{"compound": "ordered CoGe1.5Sn0.5", "space_group": "Aem2, #39", "method": "r2SCAN", "formation energy [eV per atom]": 0.04}
{"compound": "TaV2Ru", "space_group": "F-43m, #216", "method": "LDA", "remark": "doubtful: it includes the strain energy of another functional's geometry", "formation energy [eV per atom]": -0.23}